Crystal & System & Method & Remark & BDE at 0 K [eV] \\
\hline
gas-phase dissociation MoCl(NCMe) → MoCl + MeCN & NCMe: acetonitrile & r2SCAN-D4//ωB97X-D3(BJ) & not checked against measurements; a ground state's spin is unsure & 1.53 \\
the gas-phase dissociation FeF2(CO)3 → FeF2(CO)2 + CO & - & B2GP-PLYP-D3(BJ)//ωB97X-D3(BJ) & not checked against measurements & 0.24 \\
the gas-phase dissociation HfCl → Hf + Cl & - & CCSD(T)//ωB97X-D3(BJ) & not checked against measurements; an atom's spin-orbit lowering may be too small & 5.11 \\
the gas-phase dissociation AlMe(NiPr2) → Al(NiPr2) + CH3 & - & ωB97M-V//ωB97X-D3(BJ) & not checked against measurements & 1.51 \\